Simulation summary

Within PBE+D3, LaCeCu2Sn2 (P-3m1) is found to have a net magnetization of 0.15 Bohr magnetons per atom.
Li8VO6 (R-3) (+2% biaxial strain in the (0001) plane) was studied in DFT-PBEsol, where its net magnetization equals 0.07 Bohr magnetons per atom.